DFT results

compound; system; functional; remark; reaction energy for filling the oxygen vacancy with ½N2 (charge state 0 → -1, Fermi level at the CBM, negative if favorable) [eV]; reaction energy for filling the oxygen vacancy with ½N2 (charge state +2 → -1, Fermi level at the CBM, negative if favorable) [eV]
one N atom replacing one O atom in amorphous In-Ga oxide (In:Ga atomic ratio 1:2); at an O site originally bonded to Ga at 1.78 Å, In at 2.05 Å, In at 2.12 Å; DD-PBE0; "a learned potential made the glass; not checked against measurements, and a related check on crystals missed; one site in one model"; 0.48; -1.94